Task: estimate the optB88-vdW result for Ir₆Zn₃Al₂Ga (Immm, #71) (remark: doubtful: it includes the strain energy of another functional's geometry).
Answer: ΔE_mix vs. Fm3̄m Ir₂ZnGa and Fm3̄m Ir₂ZnAl -1.511 meV/atom